DFT results

Compound, System, Functional, Remark, Result
bare W(110), "HfCl4 adsorbed on a full inhibitor layer of benzenethiol (bound by PhSH → C6H5* + S* + ½ H2; 2.0 per nm²), 1.48 nm² cell", transition-state theory on r2SCAN+rVV10, not checked against measurements; with estimated vibrations, "Ea(molecular desorption, 250 °C) in the Arrhenius rate law 1.25 eV; log10 of the attempt frequency for molecular desorption in s⁻¹ at 250 °C 18.3; log10 of the rate coefficient for molecular desorption in s⁻¹ at 150 °C 3.4; log10 of the rate coefficient for molecular desorption in s⁻¹ at 250 °C 6.2; log10 of the rate coefficient for molecular desorption in s⁻¹ at 350 °C 8.2"
amorphous SiO2 with 4.1 OH/nm², "MoF6 adsorbed on a full inhibitor layer of butylphosphonic acid (bound by BuPO3H2 + OH* → PC4H10O3* + H2O; 3.4 per nm²), less one molecule per cell,, 1.45 nm² supercell", transition-state theory on rev-vdW-DF2//r2SCAN+rVV10, not checked against measurements; one patch of a glass that a learned potential made; the slab has a lower form; with estimated vibrations, "Ea(molecular desorption, 400 °C) in the Arrhenius rate law 0.71 eV; log10 of the rate coefficient for molecular desorption in s⁻¹ at 250 °C 11.2; log10 of the rate coefficient for molecular desorption in s⁻¹ at 400 °C 12.7"
amorphous Al2O3 with 7.2 OH/nm², "MoOCl4 adsorbed on a full inhibitor layer of butylphosphonic acid (bound by BuPO3H2 + OH* → PC4H10O3* + H2O; 5.4 per nm²), less one molecule per cell,, 1.11 nm² supercell", transition-state theory on HSE06-D3(BJ)//r2SCAN+rVV10, not checked against measurements; one patch of a glass that a learned potential made; the reference layer relaxed to a lower form; the slab has a lower form; with estimated vibrations, "Ea(molecular desorption, 400 °C) in the Arrhenius rate law 0.89 eV; log10 of the rate coefficient for molecular desorption in s⁻¹ at 250 °C 8.0; log10 of the rate coefficient for molecular desorption in s⁻¹ at 400 °C 9.9; log10 of the rate coefficient for molecular desorption in s⁻¹ at 550 °C 11.1"
Ru(0001) (clean surface), "MoCl5 adsorbed on a full inhibitor layer of (dimethylamino)trimethylsilane (bound by SiMe3(NMe2) → SiC5H14N* + ½ H2; 1.9 per nm²), 1.57 nm² supercell", transition-state theory on rev-vdW-DF2//r2SCAN+rVV10, "not checked against measurements; the inhibitors move aside, over an unknown barrier; with estimated vibrations", "Ea(molecular desorption, 400 °C) in the Arrhenius rate law 4.42 eV; log10 of the rate coefficient for molecular desorption in s⁻¹ at 250 °C -24.0; log10 of the rate coefficient for molecular desorption in s⁻¹ at 400 °C -14.5; log10 of the rate coefficient for molecular desorption in s⁻¹ at 550 °C -8.5"